DFT results

* BaZn(SeO3)2 (space group P21/c): r²SCAN magnitude of CQ(Zn) 15.0 MHz, position of the highest-frequency peak in the zinc NQR spectrum 4.39 MHz
* NiPdO3 (space group R-3): r2SCAN+U magnetic moment 0.0 μB/atom
* BaLaPd2Ga2 (space group P-3m1): r²SCAN resistivity–mean free path product along the worst axis 21.5 ×10⁻¹⁶ Ω m²
* CrWMoO6 (space group P-31c): r2SCAN+U dE_g/dP -19.6 meV/GPa, calculated dE_g/d ln V 3.75 eV, calculated derivative of the smallest direct gap with respect to ln V 3.55 eV, slope of ln(magnetic moment) vs. ln(volume) 0.11, modulus of hydrostatic compression 191 GPa
* Zr3O (space group P6322): r²SCAN R(450 nm) 53 %, R(550 nm) 54 %, R(633 nm) 52 %, R(650 nm) 52 %
* Sc2FeRh5 (space group Pbam): r²SCAN maximum integrated spin magnetization within an atomic sphere 3.32 Bohr magnetons, energy of the lowest competing magnetic order relative to the lowest altermagnetic order -11 meV per magnetic atom
* Cs3LuSb2O6 (space group P-3m1): HSE calculated energy gap 3.7 eV
* GdFeTeO6 (space group P-31c): r2SCAN+U formation energy from the elements -2.2 eV per atom
* HfTaIr (space group Pmmn): r²SCAN calculated Eg (with SOC) 0.00 eV
* CuRhBr6 (space group C2/m): HSE largest magnitude of the magnetisation integrated over one Cu-centred atomic sphere 0.54 Bohr magnetons, largest magnitude of the magnetisation integrated over one Br-centred atomic sphere 0.26 Bohr magnetons, largest magnitude of the magnetisation integrated over one Rh-centred atomic sphere 0.16 Bohr magnetons
* C10H9ClN4OS (space group P-1): r2SCAN+rVV10 conduction-band effective mass 16.00 m_0
* LaRuAl4Ge2 (space group P4/mmm): r²SCAN real permittivity ε′ at 633 nm 1.3, ε″(633 nm) 24